Simulation summary

compound, space group, system, theory, remark, result
Sc2HfZr3Al6, Imm2, -, r2SCAN, -, crystal density 5.094 g/cc; ⟨dNN⟩ 2.971 angstrom; cell length a 4.286 angstrom; cell length b 8.322 angstrom; unit cell dimension c 12.87 angstrom; average distance from Zr to its 12 nearest neighbors 3.001 angstrom
2H-LiS2Ta, -, "Li-site Na (Na(Li)), 1 in 8", r2SCAN, -, cell length a 3.354 angstrom; unit cell dimension c 13.09 angstrom; average nearest-neighbor distance at the 6-coordinate dopant site 2.637 angstrom; ΔV/V (per-atom volumes) 1.898 %
BiGa2Sn2, P4/mbm, "(100)-oriented surface, 8.6 Å film", HSE06, doubtful: it includes the strain energy of another functional's geometry, surface energy σ 0.38 J m⁻²
Cd3SeTe4Zn2, Imm2, "(010)-oriented surface, 4.4 Å film", HSE06, -, computed Eg 2.39 eV
Co4CuTi5, P4/mmm, "(110)-oriented surface, 8.3 Å film", r2SCAN, doubtful, ⟨dNN⟩ 2.488 angstrom; z_max − z_min of the slab's atomic positions 6.536 angstrom; shortest nearest-neighbor distance 2.387 angstrom
InSe3Sn, P-1, "neutral Sn self-interstitial (Sn(i)), 30-atom cell, from the pure elements", HSE06, doubtful: it includes the strain energy of another functional's geometry, ΔEf -0.32 eV
AuBaMgZn, R3m, "(11-20)-oriented surface, 4.7 Å film", mBEEF, -, density of states within about 0.2 eV of the Fermi energy 0.623 states/eV per atom
HfPd2Pt, Cmcm, "(001)-oriented surface, 9.2 Å film", HSE12s, -, density of states within about 0.2 eV of the Fermi energy 0.250 states/eV per atom
CNNb2, Cmc21, "(110)-oriented surface, 4.1 Å film", LDA, -, vacuum work function 3.25 eV
SrVO2H, P4/mmm, "Ni substituting for V, 1 in 8", r2SCAN-L, doubtful: it includes the strain energy of another functional's geometry, ΔE_sub 2.33 eV
Al2GaY, P4/mmm, -, r2SCAN+SOC, -, density of states within about 0.4 eV of the Fermi energy 0.317 states/eV per atom
FeMoTa2, Fm-3m, "(110)-oriented surface, 6.6 Å film", PET-OMat-S (machine-learned potential), -, surface energy σ 2.63 J m⁻²